* In2AlP3 in I-4m2: G0W0 with spin-orbit coupling theoretical energy band gap 2.18 eV
* BaGe3O4 in P-62c, temperature: 300: HSE06 HSE06 lattice thermal conductivity κ_lat in the c direction at 300 K from the phonon Boltzmann equation 12.34 W/(m K)
* K2CuNbS4 in Fddd: AMSET without the carriers' screening of phonons (r2SCAN's bands fitted to HSE06's, with spin-orbit coupling) relative contribution of polar optical phonons to hole scattering in the pure crystal at 600 K 97 %, AMSET p-type PF_best/PF_worst at 600 K and the optimal doping for the best axis 76.4, maximum p-type power factor along the best axis at 600 K from AMSET 12.3 μW/(cm K²), p-type conductivity at p = 10¹⁹ cm⁻³ and 600 K (AMSET) 1 S/cm, μ_h (p = 10¹⁹ cm⁻³, 600 K, AMSET) 1 cm²/(V s)
* LuGaO3 in P63cm: HSE06, with r2SCAN's spin-orbit correction theoretical photodiode band gap 4.38 eV
* (010) Mg3Se2S surface in Cmc21: r2SCAN surface energy γ 0.54 J/m2
* Ca6SnO8 in Fm-3m: r2SCAN κ_lat along the a axis at 300 K from the phonon Boltzmann equation in r2SCAN 8.66 W/(m K), b-axis κ_l at T = 300 K obtained by solving the BTE with the r²SCAN functional 8.66 W/(m K), lattice thermal conductivity along the c axis at 300 K (BTE, r2SCAN) 8.66 W/(m K), thermal-conductivity-weighted median phonon mean free path at 300 K from r2SCAN BTE calculations 57.5 nm, average LTC at 300 K excluding isotope scattering, from r2SCAN Boltzmann transport calculations 8.77 W/(m K), four-phonon contribution to the total scattering rate of heat-carrying phonons at 300 K (BTE, r2SCAN) 3.7 %
* Y3RuI3 in P21/m: r2SCAN net spin moment 0.00 μB per atom
* Hf2Zn3 in Cmcm: r2SCAN shear modulus of elasticity 76 GPa, Young's modulus 189 GPa